We ran r2SCAN meta-GGA on U2Fe3Co (R-3m) and found that its principal plasma energy ratio ħω_p,mid/ħω_p,max is 0.94, its flat-surface solar absorptance is 36 %, its T_vis (daylight, 10 nm thick film) is 15 %, its quasi-static Q_LSPR (−ε1/ε2) at 633 nm is 0.03, its 633 nm reflectivity is 61 % and its reflectance contrast between polarisations at 633 nm is 2 points.